Simulation summary

| formula | space group | functional | result |
|---|---|---|---|
| Y4Al | I4/m | r²SCAN | plasma frequency 1.94 eV; root-mean-square Fermi velocity 2.37 ×10⁵ m/s; ρλ 33.0 ×10⁻¹⁶ Ω m²; minimum plasma energy ħω_p 1.62 eV; ω$_p$,max 2.46 eV; figure of merit ρλ along the optimal transport axis 21.1 ×10⁻¹⁶ Ω m² |
| AuRh$_2$La$_4$ | I-42d, #122 | r²SCAN | electronic density of states N(E$_F$) with SO coupling 0.89 per eV per atom |